Computed values

IrCl(CO)₃* → IrCl(CO)₂* + CO* on NH-precovered Ir(111) (5.8 NH/nm²), 1.03 nm² cell by RPBE//rev-vdW-DF2 (remark: a bond is so stretched that an adsorbate may be little more than its pieces; the layer rearranges into a higher form than its reference, and a lower one may exist) => transition-state energy relative to the adsorbed reactant 0.55 eV
reaction [CH₃][N]1[Si]2[N]([CH₃])[C]12[CH₃]* → cyclo[C(CH₃)N(CH₃)SiN(CH₃)]* on Ru(101̄1) by r2SCAN+rVV10//rev-vdW-DF2 (remark: the same calculation in rev-vdW-DF2 missed its lab check; a bond is so stretched that an adsorbate may be little more than its pieces; further bonds break past the saddle) => transition-state energy relative to the adsorbed reactant 0.18 eV
elementary step Rh(hfac)(CO)₂* → Rh(CF₃C(O)CC(CF₃)O)(CO)₂* + H* on CO-precovered Rh(211) (5.6 CO/nm²), 1.78 nm² cell, hfac: hexafluoroacetylacetonate by RPBE//rev-vdW-DF2 (remark: the reactant is unbound in this method, so this means little) => transition-state energy relative to the adsorbed reactant 1.08 eV
H abstraction from CH₃OH* to give CH₃O* and H* on Mo(321) bearing 1.2 PhEt per nm², 1.67 nm² cell, PhEt: ethylbenzene by RPBE//rev-vdW-DF2 => transition-state energy relative to the adsorbed reactant 0.31 eV, reverse reaction barrier with respect to separately adsorbed products 2.09 eV